Relaxed structures from a DFT study of Cd on B's site at the As core of the 90° Shockley partial in BAs (F-43m)

They can include metastable forms and reference structures, such as a clean host or a free molecule. Learned potentials proposed many of the starting structures, and made any amorphous part.

The defect in the dipole's cell (As288B287Cd, charge -1), relaxed in r2SCAN:
576
Lattice="16.5858 -16.6472 0.0114 18.557 16.6472 -0.0169 0 0 13.5337" pbc="T T T"
As 17.332 -14.213 0.02
As 13.283 -11.445 0.016
B 15.238 -10.743 0.016
As 15.204 -8.66 0.019
As 17.184 -5.889 0.019
As 22.996 -5.918 0
B 24.938 -5.259 0.018
B 7.254 -5.173 0.009
B 13.263 -5.173 0.01
B 19.148 -5.199 0.007
As 24.968 -3.208 0.029
As 7.19 -3.082 0.002
As 13.339 -3.08 0.004
As 19.226 -3.124 0.009
B 3.214 -2.433 0.024
B 21.199 -2.446 0
As 15.567 -0.309 0.009
B 0.986 0.348 0.031
B 17.558 0.365 0.001
As 17.791 2.433 0.007
As 29.994 2.373 0.016
As 6.497 2.482 0.005
As 12.066 2.556 0.024
B 25.817 3.014 0.034
B 19.78 3.124 0.005
B 31.936 3.124 0.01
B 14.001 3.186 0.008
As 25.84 5.132 0.013
As 14.077 5.233 0.009
As 19.886 5.197 0.005
B 27.827 5.842 0.001
B 16.019 5.907 0.006
B 21.867 5.877 0.008
As 10.259 7.977 -0.007
As 16.053 7.966 0.007
As 21.9 7.962 0.006
B 12.195 8.639 0.015
B 17.992 8.661 0.003
B 23.867 8.653 0.009
As 12.184 10.677 0.032
As 17.975 10.731 0.001
As 23.856 10.749 0.003
B 14.105 11.373 -0.005
B 19.911 11.431 0.001
As 19.837 13.506 0.001
B 15.941 14.177 -0.008
B 26.909 -2.583 0.107
As 2.992 -0.345 0.063
B 6.746 0.388 0.076
B 11.606 0.573 0.296
As 27.213 -0.589 0.409
B 9.954 0.565 0.992
As 18.289 -8.771 1.459
As 29.488 -0.564 1.542
As 9.331 2.539 1.526
B 20.148 -7.977 1.649
B 10.277 -5.125 1.648
As 10.303 -3.007 1.588
B 7.37 5.964 1.642
As 14.404 -14.222 1.711
B 16.333 -13.501 1.712
As 16.237 -11.427 1.707
As 22.047 -11.403 1.691
B 12.24 -10.792 1.703
B 18.209 -10.795 1.653
As 12.174 -8.671 1.663
As 23.942 -8.652 1.676
B 8.278 -7.965 1.707
B 14.123 -7.983 1.677
B 25.882 -8.005 1.696
As 25.875 -5.976 1.705
As 14.229 -5.873 1.709
As 20.095 -5.899 1.699
As 8.286 -5.84 1.696
B 22.046 -5.219 1.694
B 16.201 -5.107 1.678
As 4.243 -3.106 1.717
As 16.274 -3.056 1.673
As 22.116 -3.147 1.698
B 29.702 -2.587 1.694
B 24.068 -2.49 1.712
B 6.199 -2.369 1.728
B 18.287 -2.409 1.696
B 12.387 -2.349 1.681
As 24.239 -0.406 1.682
As 18.482 -0.34 1.688
B 33.229 0.342 1.683
B 14.694 0.379 1.723
B 20.486 0.351 1.667
As 3.647 2.443 1.704
As 20.742 2.417 1.689
As 14.898 2.451 1.702
B 28.86 2.974 1.702
B 16.862 3.133 1.701
B 22.778 3.079 1.692
B 5.523 3.188 1.686
B 11.18 3.307 1.684
As 28.815 5.114 1.692
As 16.963 5.202 1.698
As 22.854 5.169 1.696
As 11.207 5.31 1.693
B 24.853 5.833 1.716
B 13.143 5.94 1.698
B 18.925 5.894 1.697
As 13.161 7.974 1.705
As 18.963 7.969 1.696
As 24.868 7.954 1.702
B 15.091 8.658 1.698
B 20.92 8.663 1.696
As 15.073 10.712 1.697
As 20.908 10.745 1.694
B 16.993 11.419 1.692
B 22.861 11.454 1.695
As 16.92 13.485 1.686
B 18.829 14.197 1.691
As 18.617 16.287 1.698
B 27.805 -5.321 1.754
As 27.8 -3.295 1.798
As 12.73 -0.279 1.767
B 3.969 0.368 1.768
As 26.734 2.313 1.773
As 6.036 -0.272 1.867
B 26.194 0.283 1.936
As 9.849 -0.238 3.027
B 8.353 3.275 3.248
B 9.406 -2.299 3.29
As 32.276 -0.388 3.343
B 23.312 0.32 3.345
B 30.223 0.293 3.315
As 8.335 5.297 3.313
As 17.334 -14.204 3.404
B 19.249 -13.496 3.406
As 13.244 -11.509 3.397
As 19.159 -11.431 3.397
B 15.169 -10.802 3.397
B 21.079 -10.727 3.391
As 14.884 -8.772 3.395
As 9.265 -8.683 3.398
As 21.041 -8.67 3.389
B 11.231 -7.955 3.386
Cd 17.136 -7.961 3.395
B 22.973 -7.986 3.376
As 22.971 -5.945 3.386
As 11.252 -5.834 3.369
As 17.195 -5.566 3.393
B 24.914 -5.318 3.391
B 13.248 -5.156 3.398
B 7.306 -5.112 3.398
B 19.182 -5.12 3.391
As 24.929 -3.299 3.397
As 30.641 -3.21 3.408
As 13.308 -3.058 3.407
As 19.263 -3.076 3.389
As 7.296 -2.976 3.392
B 3.196 -2.437 3.4
B 15.337 -2.388 3.404
B 21.212 -2.405 3.386
As 2.973 -0.346 3.415
As 15.551 -0.319 3.439
As 21.366 -0.347 3.372
B 0.995 0.355 3.391
B 11.791 0.399 3.442
B 17.565 0.361 3.409
As 17.797 2.431 3.392
As 23.718 2.371 3.414
As 29.944 2.357 3.376
As 12.028 2.484 3.372
As 6.473 2.552 3.393
B 19.789 3.121 3.385
B 31.893 3.076 3.378
B 13.976 3.15 3.391
As 25.838 5.128 3.433
As 14.063 5.214 3.389
As 19.891 5.198 3.386
B 27.832 5.837 3.395
B 16.012 5.895 3.388
B 21.875 5.88 3.387
B 10.254 5.969 3.376
As 10.258 7.993 3.388
As 16.047 7.957 3.387
As 21.909 7.972 3.385
B 12.198 8.639 3.401
B 17.988 8.656 3.387
B 23.883 8.672 3.389
As 12.19 10.67 3.421
As 17.971 10.726 3.384
As 23.883 10.783 3.384
B 14.102 11.383 3.396
B 19.906 11.426 3.384
As 19.828 13.499 3.38
B 15.938 14.179 3.376
B 26.827 -2.595 3.506
B 25.81 3.01 3.476
B 6.928 0.558 3.694
As 26.516 -0.593 3.808
B 8.572 0.554 4.402
As 24.227 -0.561 4.929
As 9.192 2.52 4.926
As 10.29 -3.006 5.041
B 33.22 0.34 5.048
B 7.377 5.952 5.031
As 14.388 -14.226 5.088
B 16.325 -13.508 5.095
As 16.231 -11.433 5.092
As 22.044 -11.394 5.092
B 12.264 -10.759 5.092
B 18.205 -10.803 5.143
As 12.189 -8.654 5.115
As 23.946 -8.654 5.067
B 8.276 -7.969 5.093
B 14.132 -7.973 5.114
B 20.141 -7.986 5.132
B 25.88 -7.988 5.087
As 25.874 -5.957 5.096
As 14.237 -5.872 5.079
As 20.085 -5.912 5.083
As 8.285 -5.846 5.086
B 27.809 -5.306 5.123
B 22.031 -5.242 5.079
B 10.271 -5.126 5.067
B 16.207 -5.106 5.112
As 22.085 -3.187 5.077
As 4.223 -3.125 5.084
As 16.284 -3.058 5.122
B 24.026 -2.575 5.075
B 29.661 -2.511 5.089
B 6.158 -2.373 5.082
B 18.295 -2.407 5.087
B 12.338 -2.344 5.121
As 29.476 -0.42 5.059
As 18.494 -0.338 5.095
B 3.849 0.363 5.119
B 14.578 0.385 5.147
B 20.476 0.357 5.073
As 3.643 2.449 5.09
As 14.884 2.45 5.091
As 20.73 2.424 5.084
B 16.858 3.128 5.083
B 22.747 3.101 5.084
B 28.943 3.078 5.097
B 5.527 3.208 5.091
B 11.13 3.178 5.059
As 11.178 5.237 5.063
As 16.962 5.201 5.081
As 22.843 5.183 5.084
As 28.866 5.168 5.086
B 13.122 5.905 5.081
B 18.925 5.89 5.079
B 24.84 5.856 5.101
As 13.15 7.953 5.087
As 18.962 7.965 5.077
As 24.863 7.964 5.086
B 15.086 8.64 5.078
B 20.919 8.656 5.078
As 15.074 10.694 5.078
As 20.903 10.738 5.074
B 16.991 11.416 5.075
B 22.854 11.441 5.074
As 16.923 13.488 5.07
B 18.836 14.198 5.071
As 18.631 16.288 5.06
As 27.798 -3.276 5.16
As 5.801 -0.292 5.172
As 12.497 -0.254 5.242
As 26.979 2.344 5.167
As 18.283 -8.779 5.331
B 27.526 0.303 5.327
As 8.678 -0.269 6.405
B 9.135 -2.33 6.665
As 21.429 -0.376 6.73
As 32.356 -0.38 6.75
B 23.481 0.307 6.702
B 30.412 0.303 6.717
As 23.749 2.374 6.746
B 8.351 3.254 6.66
As 8.328 5.281 6.716
As 17.332 -14.213 6.791
B 19.26 -13.537 6.813
As 19.177 -11.485 6.81
As 13.283 -11.445 6.783
B 15.238 -10.742 6.785
B 21.084 -10.714 6.784
As 9.251 -8.68 6.797
As 15.204 -8.66 6.774
As 21.103 -8.651 6.801
B 11.206 -7.968 6.789
B 17.181 -7.98 6.844
B 23.023 -7.967 6.782
As 11.263 -5.856 6.754
As 17.185 -5.888 6.772
As 22.996 -5.917 6.773
B 24.938 -5.258 6.788
B 7.253 -5.173 6.777
B 13.263 -5.173 6.772
B 19.148 -5.2 6.776
As 24.968 -3.208 6.798
As 30.643 -3.227 6.763
As 7.19 -3.082 6.769
As 13.339 -3.08 6.78
As 19.226 -3.124 6.776
B 3.214 -2.433 6.79
B 15.344 -2.367 6.798
B 21.199 -2.446 6.768
As 2.993 -0.345 6.832
As 15.566 -0.31 6.804
B 0.986 0.348 6.8
B 6.746 0.388 6.844
B 17.558 0.364 6.775
As 17.791 2.432 6.778
As 29.994 2.373 6.783
As 6.497 2.482 6.772
As 12.066 2.556 6.79
B 25.816 3.013 6.804
B 19.78 3.124 6.774
B 31.936 3.124 6.777
B 14.001 3.186 6.776
As 25.84 5.131 6.784
As 14.077 5.233 6.775
As 19.886 5.197 6.774
B 27.827 5.842 6.775
B 10.254 5.947 6.752
B 16.019 5.908 6.772
B 21.867 5.877 6.776
As 10.259 7.977 6.76
As 16.053 7.966 6.772
As 21.9 7.962 6.773
B 12.195 8.64 6.78
B 17.992 8.661 6.768
B 23.867 8.653 6.778
As 12.184 10.677 6.798
As 17.975 10.731 6.767
As 23.856 10.749 6.77
B 14.105 11.373 6.763
B 19.911 11.431 6.767
As 19.837 13.507 6.767
B 15.941 14.177 6.76
B 26.909 -2.583 6.877
B 11.606 0.572 7.063
As 27.211 -0.589 7.178
B 9.954 0.565 7.757
As 29.49 -0.557 8.313
As 9.333 2.539 8.291
B 10.277 -5.124 8.417
As 10.301 -3.006 8.358
As 24.237 -0.408 8.45
B 20.483 0.345 8.435
B 11.181 3.308 8.45
B 7.376 5.962 8.413
As 14.409 -14.216 8.477
B 16.338 -13.505 8.481
As 16.241 -11.432 8.475
As 22.053 -11.406 8.463
B 12.253 -10.784 8.474
B 18.181 -10.741 8.478
As 12.227 -8.672 8.466
As 18.138 -8.659 8.507
As 23.964 -8.653 8.456
B 8.269 -7.966 8.483
B 14.211 -7.973 8.468
B 20.092 -7.965 8.471
B 25.897 -8.004 8.47
As 25.88 -5.976 8.473
As 14.232 -5.875 8.469
As 20.099 -5.899 8.467
As 8.285 -5.84 8.465
B 27.808 -5.319 8.522
B 16.218 -5.191 8.467
B 22.05 -5.22 8.464
As 22.114 -3.152 8.465
As 4.243 -3.108 8.483
As 16.293 -3.104 8.475
B 29.703 -2.582 8.464
B 24.066 -2.491 8.481
B 6.2 -2.372 8.495
B 18.286 -2.422 8.467
B 12.385 -2.35 8.451
As 12.729 -0.277 8.536
As 18.481 -0.348 8.459
B 33.231 0.345 8.451
B 3.974 0.357 8.541
B 14.691 0.389 8.501
As 26.735 2.313 8.543
As 3.655 2.426 8.484
As 20.741 2.413 8.458
As 14.896 2.457 8.475
B 28.868 2.98 8.471
B 16.861 3.135 8.47
B 22.775 3.076 8.46
B 5.526 3.184 8.457
As 28.823 5.118 8.462
As 16.963 5.204 8.465
As 22.852 5.167 8.464
As 11.209 5.31 8.458
B 24.851 5.832 8.485
B 13.144 5.942 8.464
B 18.924 5.895 8.464
As 13.164 7.975 8.47
As 18.961 7.969 8.462
As 24.862 7.953 8.474
B 15.093 8.659 8.463
B 20.917 8.663 8.462
As 15.074 10.712 8.463
As 20.907 10.745 8.461
B 16.993 11.418 8.459
B 22.86 11.454 8.462
As 16.92 13.485 8.453
B 18.83 14.196 8.457
As 18.618 16.286 8.465
As 27.802 -3.293 8.566
As 6.039 -0.276 8.634
B 26.193 0.283 8.705
As 9.847 -0.237 9.793
B 8.359 3.272 10.015
B 22.986 -7.984 10.143
As 11.256 -5.835 10.135
B 9.402 -2.298 10.057
As 21.35 -0.369 10.138
As 32.28 -0.385 10.11
B 23.303 0.306 10.112
B 30.237 0.31 10.083
As 29.965 2.383 10.143
As 12.027 2.487 10.138
B 31.926 3.116 10.144
As 8.343 5.293 10.08
B 10.26 5.969 10.143
As 19.827 13.497 10.147
B 15.94 14.18 10.143
As 17.338 -14.21 10.171
B 19.252 -13.506 10.173
As 13.281 -11.449 10.164
As 19.16 -11.437 10.165
B 15.239 -10.746 10.164
B 21.08 -10.727 10.158
As 9.27 -8.684 10.165
As 15.204 -8.662 10.162
As 21.052 -8.667 10.157
B 11.244 -7.956 10.153
B 17.168 -7.972 10.161
As 17.182 -5.891 10.16
As 22.978 -5.944 10.153
B 24.919 -5.317 10.158
B 13.255 -5.161 10.165
B 19.146 -5.202 10.158
B 7.304 -5.112 10.164
As 24.931 -3.298 10.164
As 30.643 -3.209 10.174
As 13.31 -3.062 10.174
As 19.223 -3.129 10.156
As 7.295 -2.978 10.159
B 3.196 -2.444 10.167
B 15.342 -2.4 10.171
B 21.188 -2.445 10.153
As 2.973 -0.357 10.181
As 15.553 -0.324 10.207
B 0.997 0.35 10.157
B 11.789 0.401 10.208
B 17.564 0.359 10.176
As 17.796 2.43 10.159
As 23.711 2.364 10.181
As 6.48 2.549 10.16
B 25.808 3.007 10.243
B 19.787 3.119 10.152
B 13.973 3.159 10.158
As 25.837 5.126 10.2
As 14.062 5.219 10.156
As 19.889 5.197 10.153
B 27.833 5.836 10.162
B 16.011 5.896 10.155
B 21.872 5.879 10.153
As 10.274 7.993 10.154
As 16.047 7.958 10.154
As 21.904 7.971 10.152
B 12.209 8.64 10.168
B 17.987 8.656 10.154
B 23.874 8.671 10.156
As 12.193 10.671 10.188
As 17.971 10.726 10.151
As 23.881 10.783 10.15
B 14.104 11.385 10.162
B 19.905 11.424 10.151
B 26.828 -2.594 10.273
B 6.93 0.554 10.461
As 26.516 -0.592 10.576
B 8.573 0.552 11.171
As 24.225 -0.564 11.696
As 9.194 2.518 11.695
As 12.242 -8.655 11.845
As 18.133 -8.664 11.817
As 23.968 -8.656 11.82
B 20.086 -7.975 11.845
B 25.896 -7.987 11.847
As 20.09 -5.912 11.849
B 22.036 -5.242 11.843
B 10.271 -5.125 11.831
As 22.083 -3.192 11.845
As 10.289 -3.005 11.805
B 24.024 -2.577 11.84
B 6.159 -2.376 11.848
B 18.294 -2.42 11.849
As 29.48 -0.413 11.822
B 33.221 0.344 11.813
B 20.473 0.351 11.838
As 3.651 2.432 11.844
As 20.728 2.42 11.849
B 16.857 3.13 11.848
B 22.745 3.099 11.85
B 11.131 3.179 11.826
As 11.181 5.237 11.831
As 16.961 5.202 11.847
As 22.841 5.181 11.85
As 28.874 5.173 11.849
B 7.383 5.95 11.793
B 13.123 5.907 11.849
B 18.924 5.891 11.845
As 18.961 7.965 11.845
As 24.856 7.964 11.848
B 15.088 8.64 11.847
B 20.916 8.656 11.845
As 15.075 10.693 11.845
As 20.902 10.737 11.841
B 16.992 11.416 11.842
B 22.853 11.44 11.842
As 16.924 13.488 11.837
B 18.837 14.197 11.839
As 18.632 16.287 11.827
As 14.394 -14.22 11.856
B 16.33 -13.512 11.86
As 16.235 -11.437 11.858
As 22.05 -11.398 11.854
B 12.277 -10.751 11.855
B 18.177 -10.746 11.852
B 8.267 -7.97 11.85
B 14.22 -7.965 11.856
As 25.88 -5.957 11.862
As 14.24 -5.874 11.853
As 8.284 -5.847 11.85
B 27.813 -5.304 11.89
B 16.224 -5.19 11.856
As 27.8 -3.274 11.925
As 4.223 -3.127 11.852
As 16.303 -3.107 11.853
B 29.662 -2.506 11.853
B 12.335 -2.344 11.885
As 5.804 -0.297 11.938
As 18.493 -0.347 11.858
B 3.853 0.352 11.881
B 14.575 0.395 11.904
As 26.983 2.347 11.931
As 14.881 2.456 11.853
B 28.95 3.085 11.862
B 5.531 3.203 11.854
B 24.837 5.856 11.865
As 13.153 7.954 11.857
As 12.496 -0.253 12.006
B 27.529 0.306 12.091
As 8.678 -0.27 13.174
B 9.135 -2.331 13.432
B 8.351 3.254 13.427
B 19.26 -13.536 13.533
As 19.177 -11.484 13.523
B 21.084 -10.714 13.537
As 9.251 -8.68 13.537
As 21.104 -8.651 13.515
B 11.207 -7.967 13.515
B 17.182 -7.98 13.482
B 23.024 -7.968 13.503
As 11.263 -5.856 13.514
As 30.643 -3.227 13.528
B 15.345 -2.367 13.521
As 21.429 -0.376 13.496
As 32.356 -0.38 13.515
B 23.481 0.307 13.467
B 30.413 0.303 13.483
As 23.749 2.374 13.511
As 8.328 5.28 13.483
B 10.254 5.947 13.519
